{"formula": "rock-salt niobium monocarbide", "case": "Fe_Nb, on 1 of 27 sublattice sites", "xc": "EV93", "average DOS within approximately ±0.4 eV of the Fermi level [states/eV per atom]": 0.414, "net spin magnetization integrated over the cell [μB]": 0.029, "highest spin magnetic moment among all atomic sites [μB]": 0.002}
{"formula": "pyrochlore gadolinium titanate", "xc": "HISS", "calculated largest energy gap near the Fermi level [eV]": 5.311, "calculated energy of the lowest unoccupied state relative to the highest occupied state [eV]": 5.311, "highest spin magnetic moment among all atomic sites [μB]": 6.905, "lab value": "band gap = 3.5 eV (cubic pyrochlore), ordered moment = 1.9 μB (pyrochlore, for Gd, 0.25 K, less ordered Gd sublattice (1/4 of sites), 4-k model, neutron diffraction)"}
{"formula": "Ba2GeAs2", "sg": "P21/c", "case": "In substituting for Ge, 1 in 8", "xc": "HSE06 hybrid DFT", "calculated energy of the lowest unoccupied state relative to the highest occupied state [eV]": 0.432, "net spin magnetization integrated over the cell [μB]": 1, "highest spin magnetic moment among all atomic sites [μB]": 0.095}
{"formula": "tetragonal MgC2 (magnesium acetylide)", "sg": "P4_2/mnm, #136", "case": "(100)-oriented surface, 7.8 Å thick layer", "xc": "r2SCAN meta-GGA", "valence band maximum below the vacuum level [eV]": 6.49}
{"formula": "Ge4 Ir1 Pt1", "case": "(110)-oriented film, thickness ≈ 8 Å, Co substituted for the outermost Ir", "xc": "optB88-vdW", "average DOS within approximately ±0.2 eV of the Fermi level [states/eV per atom]": 0.562}
{"formula": "rhombohedral ordered Rb2S0.5Se0.5", "sg": "R-3m, #166", "xc": "r2SCAN meta-GGA", "remark": "doubtful", "directional harmonic mean hole mass ⟨1/m_h*⟩⁻¹ [m_0]": 2.957}
{"formula": "tetragonal Fe1 Hf3 Rh2", "sg": "P4/mmm, #123", "case": "(101)-oriented surface, 11.9 Å thick layer", "xc": "DFT (PBEsol)", "average DOS within approximately ±0.2 eV of the Fermi level [states/eV per atom]": 0.802, "spin polarisation near the Fermi level [%]": 9.31, "highest spin magnetic moment among all atomic sites [μB]": 0.629}
{"formula": "monoclinic ordered PbS0.25Se0.5Te0.25", "sg": "P2/m, #10", "xc": "mBEEF", "calculated largest energy gap near the Fermi level [eV]": 0.568, "calculated energy of the lowest unoccupied state relative to the highest occupied state [eV]": 0.568}
{"formula": "orthorhombic Mg3 Pt2 Zr1", "sg": "Pmc2_1, #26", "case": "v_Mg[0] (next to 8 Mg, 5 Pt and 2 Zr), 24-site supercell, all Δμ = 0 relative to the elemental phases", "xc": "DFT (PBEsol)", "formation energy [eV]": 2.09}
{"formula": "monoclinic HfO2 (hafnia)", "sg": "C2/m, #12", "case": "(100)-oriented surface, 7.7 Å thick layer", "xc": "r2SCAN meta-GGA", "specific surface energy [J m⁻²]": 1.23}
{"formula": "Ti2GaC MAX phase", "sg": "P63/mmc", "case": "N substituting for C, 1 in 8", "xc": "r2SCAN meta-GGA", "average DOS within approximately ±0.4 eV of the Fermi level [states/eV per atom]": 0.349}
{"formula": "monoclinic As2 Ba1 O8 Ti1", "sg": "C2/m, #12", "case": "Si_As, on 1 of 8 sublattice sites", "xc": "DFT (PBEsol)", "net spin magnetization integrated over the cell [μB]": 0.986, "highest spin magnetic moment among all atomic sites [μB]": 0.257}
{"formula": "trigonal Ag1 Ir2 Mg6", "sg": "P-3m1, #164", "case": "(11-20)-oriented surface, 9.1 Å thick layer", "xc": "r2SCAN meta-GGA", "workfunction [eV]": 3.96}
{"formula": "rhombohedral C1 S1 Sc2", "sg": "R-3m, #166", "case": "v_Sc[0], 28-site supercell, all Δμ = 0 relative to the elemental phases", "xc": "r²SCAN+rVV10", "remark": "doubtful: it includes the strain energy of another functional's geometry", "formation energy [eV]": 7.99}
{"formula": "hexagonal Fe6 Ge2 Si1", "sg": "P-62m, #189", "case": "(10-10)-oriented surface, 5.6 Å thick layer", "xc": "HSE06 hybrid DFT", "remark": "doubtful: it includes the strain energy of another functional's geometry", "specific surface energy [J m⁻²]": 1.30}
{"formula": "tetragonal Ni6 Sb1 Te2", "sg": "I4mm, #107", "case": "(100)-oriented surface, 5.6 Å thick layer", "xc": "PET-OMat-S (machine-learned potential)", "remark": "doubtful: the cells may differ in a second way, such as a distortion that only some of them made, so their differences needn't come from the stated change", "specific surface energy [J m⁻²]": 1.01}